Calculated properties

formula & symmetry & case & lab value & method & remark & result \\
\hline
Hf2CN & P4/mmm & - & - & CHGNet 0.3.0 (machine-learned potential) & - & volume 12.1 Å³/atom \\
monoclinic BaSeS & No. 9 & - & - & PBE+D3 & - & electron effective mass 0.30 m_e \\
Zn2Ge2AsP3 & C2 & - & - & r2SCAN+D3(BJ) & - & hole mass (harmonic mean over directions) 0.193 m_e; shear modulus (Hill average) 53.18 GPa; Young's modulus (Hill average) 131.6 GPa; highest zone-centre vibration of the computed cell 391.0 cm⁻¹; Poisson's ratio (Hill average) 0.238; longitudinal speed of sound in a polycrystal 5.821 km/s \\
orthorhombic Mo2SSe3 & No. 31 & sheet, 1-layer & - & PET-OMAD-S+D3(BJ) (machine-learned potential) & - & cleavage energy 0.87 J/m2 \\
rhombohedral Bi2Te3 & No. 166 & sheet, 3-layer & Bi2Te3 (R-3m): ionisation energy 5.3 eV (photoemission threshold) & LDA & - & ionization potential 5.14 eV \\
Bi3SbS6 & - & Sn substituting for Bi (site 2 of 3) in a sheet, 1 in 6 & - & PBEsol & doubtful: the moment doesn't fit the electron count, so bands are partly filled on this k-mesh & computed widest gap near the Fermi level 0.504 eV; computed gap between filled and empty levels 0.000 eV \\
Al2PbGeI2 & P3m1 & sheet, 1 layer & - & PBE+D3(BJ) & doubtful & work function 3.87 eV \\
tetragonal In5AlY2 & No. 139 & - & - & PET-MAD-S 1.6 (machine-learned potential) & - & transverse speed of sound in a polycrystal 2.158 km/s; elastic Debye temperature 249.3 K \\